formula; system; theory; remark; K-point splitting of the top two valence bands [meV]; ΔV (electrostatic potential averaged over atomic sites, top layer − bottom layer) [mV]
a bilayer of MoSSe (S-Mo-Se from the bottom) on MoSSe (Se-Mo-S from the bottom) in AbA BcB stacking; under a vertical pressure of 4 GPa, sites lettered from the bottom, anions in capitals; rev-vdW-DF2 with spin-orbit coupling; not checked against measurements; 135; -123.7
bilayer of H-MoSTe (S-Mo-Te from the bottom) on H-MoSTe (Te-Mo-S from the bottom) in AbA BcB stacking; sites lettered from the bottom, anions in capitals; HSE06 on r²SCAN+rVV10 geometries; not checked against measurements; 75; -74.2